According to HSE06+D3(BJ), a sheet of HfTaS3Se in Pm (3 layers) has a mean density of states in a window of roughly ±0.2 eV centred on E_F of 0.311 states/eV per atom. According to DFT (PBEsol), intermetallic RuCo3 in P-6m2, No. 187 has a mean density of states in a window of roughly ±0.2 eV centred on E_F of 1.024 states/eV per atom, a mean magnitude of the group velocity on the Fermi surface of 3.362 10⁵ m/s, a spin polarisation of the electronic states near the Fermi level of -18.65 % and a largest on-site spin moment of 1.659 Bohr magnetons.